With B3LYP-D4/C-PCM, we obtain for the first intermediate in the aqueous cleavage of the Si-Ge bond of SiH2(GeH3)-GeH3 (a cluster model of SiGe) by water (3 further explicit waters, in pure water, associative path; at this point: adduct) a Si–Ge(leaving group) distance of 2.394 angstrom, a silicon–oxygen distance in the new bond of 1.850 angstrom and an angle between the newly bound group and the leaving group at the reaction center of 93 degrees.

Calculations on the second intermediate in the aqueous cleavage of the Si-Ge bond of SiH2(OH)-Ge(SiH3)3 (a cluster model of SiGe) by water (3 further explicit waters, in pure water, associative path; at this point: with the bond broken and a new group on the center) with B3LYP-D4/C-PCM yield a Si–Ge(leaving group) distance of 4.213 angstrom.

With B3LYP-D4/C-PCM, we obtain for the second intermediate in the aqueous cleavage of the Si-Ge bond of SiH(GeH3)2-GeH3 (a cluster model of SiGe) by HF (3 further explicit waters, etchant at 1 mol/L, associative path; at this point: with the bond broken and a new group on the center) a Si–Ge(leaving group) distance of 3.850 angstrom, a silicon–fluorine distance in the new bond of 1.669 angstrom and an angle between the newly bound group and the leaving group at the reaction center of 177 degrees.

Calculations on the second intermediate in the aqueous cleavage of the Si-Ge bond of Si(GeH3)(OH)2-GeH3 (a cluster model of SiGe) by HF with acetic acid (3 further explicit waters, etchant at 1 mol/L, its parts already together, associative path; at this point: with the bond broken and a new group on the center) with B3LYP-D4/C-PCM yield a Si–Ge(leaving group) distance of 4.321 angstrom, a silicon–fluorine distance in the new bond of 1.625 angstrom and an angle between the newly bound group and the leaving group at the reaction center of 131 degrees.

With B3LYP-D4/C-PCM, we obtain for the first transition state in the aqueous oxidation of the Si-Ge bond of Si(OH)3-GeH3 (a cluster model of SiGe) by HO2⁻ (3 further explicit waters, etchant at 1 mol/L, multistep oxidation; at this point: Si-O forms) a Si–Ge(leaving group) distance of 2.387 angstrom, a modulus of the imaginary frequency ωi of 115 cm^-1, an interatomic distance r(Si-O) for the developing bond of 2.340 angstrom and an entering group–reaction centre–leaving group angle of 80 degrees.

With B3LYP-D4/C-PCM, we obtain for the 3rd TS for Si-Ge cleavage with HF2⁻(aq) as the etching species and the Si(GeH3)(OH)2-GeH3 cluster standing in for SiGe (3 further explicit waters, etchant at 1 mol/L, associative path; at this point: H transfer) a Si–Ge(leaving group) distance of 4.845 angstrom and a modulus of the imaginary frequency ωi of 730 cm^-1.

Calculations on the first transition state in the aqueous cleavage of the Si-Ge bond of Si(GeH3)2(OH)-GeH3 (a cluster model of SiGe) by OH⁻ (3 further explicit waters, etchant at 1 mol/L, associative path; at this point: Si-O forms) with B3LYP-D4/C-PCM yield a Si–Ge(leaving group) distance of 2.392 angstrom, a modulus of the imaginary frequency ωi of 68 cm^-1, an interatomic distance r(Si-O) for the developing bond of 2.608 angstrom and an entering group–reaction centre–leaving group angle of 77 degrees.

With B3LYP-D4/C-PCM, we obtain for the first transition state in the aqueous oxidation of the Si-Ge bond of SiH(SiH3)2-GeH3 (a cluster model of SiGe) by HO2⁻ (3 further explicit waters, etchant at 1 mol/L, multistep oxidation; at this point: Si-O forms) a Si–Ge(leaving group) distance of 2.391 angstrom, a modulus of the imaginary frequency ωi of 80 cm^-1, an interatomic distance r(Si-O) for the developing bond of 2.274 angstrom and an entering group–reaction centre–leaving group angle of 85 degrees.

Calculations on the third transition state in the aqueous cleavage of the Si-Ge bond of Si(OSiH3)3-GeH3 (a cluster model of SiGe under its native oxide) by OH⁻ (3 further explicit waters, etchant at 1 mol/L, associative path; at this point: H transfer) with B3LYP-D4/C-PCM yield a Si–Ge(leaving group) distance of 3.985 angstrom and a modulus of the imaginary frequency ωi of 1338 cm^-1.

With B3LYP-D4/C-PCM, we obtain for the first intermediate in the aqueous cleavage of the Si-Ge bond of SiH(GeH3)(SiH3)-GeH3 (a cluster model of SiGe) by HF2⁻ (3 further explicit waters, etchant at 1 mol/L, associative path; at this point: adduct) a Si–Ge(leaving group) distance of 2.572 angstrom, a silicon–fluorine distance in the new bond of 1.859 angstrom and an angle between the newly bound group and the leaving group at the reaction center of 176 degrees.

With B3LYP-D4/C-PCM, we obtain for the first TS of Si-Ge cleavage (SiGe cluster model SiH(GeH3)2-GeH3, etching species F⁻, aqueous) (3 further explicit waters, etchant at 1 mol/L, associative path; at this point: Si-F forms) a Si–Ge(leaving group) distance of 2.387 angstrom, a modulus of the imaginary frequency ωi of 96 cm^-1, an interatomic distance r(Si-F) for the developing bond of 2.185 angstrom and an entering group–reaction centre–leaving group angle of 81 degrees.

Calculations on the first transition state in the aqueous cleavage of the Si-Ge bond of Si(GeH3)(OH)2-GeH3 (a cluster model of SiGe) by water (3 further explicit waters, in pure water, associative path; at this point: Si-O forms and H transfer) with B3LYP-D4/C-PCM yield a Si–Ge(leaving group) distance of 2.586 angstrom, a modulus of the imaginary frequency ωi of 279 cm^-1, an interatomic distance r(Si-O) for the developing bond of 1.820 angstrom and an entering group–reaction centre–leaving group angle of 179 degrees.

With B3LYP-D4/C-PCM, we obtain for the 2nd intermediate in Si-Ge cleavage with H2F3⁻(aq) as the etching species and the SiH2(GeH3)-GeH3 cluster standing in for SiGe (3 further explicit waters, etchant at 1 mol/L, associative path; at this point: with the bond broken and a new group on the center) a Si–Ge(leaving group) distance of 3.530 angstrom, a silicon–fluorine distance in the new bond of 1.688 angstrom and an angle between the newly bound group and the leaving group at the reaction center of 162 degrees.

With B3LYP-D4/C-PCM, we obtain for the second transition state in the aqueous oxidation of the Si-Ge bond of SiH2(OH)-Ge(GeH3)3 (a cluster model of SiGe) by H2O2 (3 further explicit waters, etchant at 1 mol/L, multistep oxidation; at this point: 2 H transfers) a Si–Ge(leaving group) distance of 2.444 angstrom and a modulus of the imaginary frequency ωi of 525 cm^-1.

With B3LYP-D4/C-PCM, we obtain for the first transition state in the aqueous cleavage of the Si-Ge bond of SiH(GeH3)(OH)-GeH3 (a cluster model of SiGe) by F⁻ (3 further explicit waters, etchant at 1 mol/L, associative path; at this point: Si-F forms) a Si–Ge(leaving group) distance of 2.439 angstrom, a modulus of the imaginary frequency ωi of 122 cm^-1, an interatomic distance r(Si-F) for the developing bond of 2.150 angstrom and an entering group–reaction centre–leaving group angle of 177 degrees.

Calculations on the second transition state in the aqueous cleavage of the Si-Ge bond of Si(OSiH3)3-GeH3 (a cluster model of SiGe under its native oxide) by water (3 further explicit waters, in pure water, associative path; at this point: Si-Ge breaks and H transfer) with B3LYP-D4/C-PCM yield a Si–Ge(leaving group) distance of 3.091 angstrom and a modulus of the imaginary frequency ωi of 131 cm^-1.

With B3LYP-D4/C-PCM, we obtain for the third intermediate in the aqueous cleavage of the Si-Ge bond of SiH3-GeH3 (a cluster model of SiGe) by F⁻ (3 further explicit waters, etchant at 1 mol/L, associative path; at this point: with the bond broken and a new group on the center) a Si–Ge(leaving group) distance of 4.929 angstrom.

Calculations on the TS2 structure for aqueous-phase Si–Ge scission of Si(OH)3-GeH3 (a molecular model of SiGe) by the HF2⁻ anion (3 further explicit waters, etchant at 1 mol/L, associative path; at this point: Si-Ge breaks and H transfer) with B3LYP-D4/C-PCM yield a Si–Ge(leaving group) distance of 3.074 angstrom and a modulus of the imaginary frequency ωi of 110 cm^-1.

Calculations on the second intermediate in the aqueous cleavage of the Si-Ge bond of Si(OSiH3)3-GeH3 (a cluster model of SiGe under its native oxide) by water (3 further explicit waters, in pure water, associative path; at this point: with the bond broken and a new group on the center) with B3LYP-D4/C-PCM yield a Si–Ge(leaving group) distance of 4.389 angstrom.

With B3LYP-D4/C-PCM, we obtain for the third transition state in the aqueous cleavage of the Si-Ge bond of SiH(GeH3)2-GeH3 (a cluster model of SiGe) by F⁻ (3 further explicit waters, etchant at 1 mol/L, associative path; at this point: Si-O forms and H transfer) a Si–Ge(leaving group) distance of 4.208 angstrom, a modulus of the imaginary frequency ωi of 1287 cm^-1, an interatomic distance r(Si-O) for the developing bond of 1.945 angstrom and an entering group–reaction centre–leaving group angle of 44 degrees.

With B3LYP-D4/C-PCM, we obtain for the intermediate in the aqueous oxidation of the Si-Ge bond of Si(GeH3)(OH)2-GeH3 (a cluster model of SiGe) by peracetic acid with HF (3 further explicit waters, etchant at 1 mol/L, its parts already together, multistep oxidation; at this point: adduct) a Si–Ge(leaving group) distance of 2.407 angstrom.

With B3LYP-D4/C-PCM, we obtain for the 3rd TS for Si-Ge cleavage with H2F3⁻(aq) as the etching species and the Si(GeH3)(OH)2-GeH3 cluster standing in for SiGe (3 further explicit waters, etchant at 1 mol/L, associative path; at this point: Si-Ge breaks) a Si–Ge(leaving group) distance of 3.208 angstrom and a modulus of the imaginary frequency ωi of 35 cm^-1.

With B3LYP-D4/C-PCM, we obtain for the third intermediate in the aqueous cleavage of the Si-Ge bond of SiH(GeH3)F-GeH3 (a cluster model of SiGe) by HF2⁻ (3 further explicit waters, etchant at 1 mol/L, associative path; at this point: with the bond broken and a new group on the center) a Si–Ge(leaving group) distance of 5.968 angstrom.

Calculations on the fourth transition state in the aqueous cleavage of the Si-Ge bond of Si(GeH3)2(OH)-GeH3 (a cluster model of SiGe) by HF2⁻ (3 further explicit waters, etchant at 1 mol/L, associative path; at this point: H transfer) with B3LYP-D4/C-PCM yield a Si–Ge(leaving group) distance of 6.010 angstrom and a modulus of the imaginary frequency ωi of 799 cm^-1.